Simulation summary

NiFe2Ru (space group P4/mmm), uniaxial strain ε = +3% along [001] / GGA-PBE / total magnetic moment per atom: 1.38 μ_B/atom